1. spinel magnesium cobaltite: HSE06 calculated widest gap near the Fermi level 4.175 eV, calculated gap between filled and empty levels 4.175 eV
2. ordered Sn0.75Si0.25O2 (R-3), Cl substituting for O (next to 3 Sn), 1/16 substitution: r²SCAN calculated widest gap near the Fermi level 0.335 eV, calculated gap between filled and empty levels 0.000 eV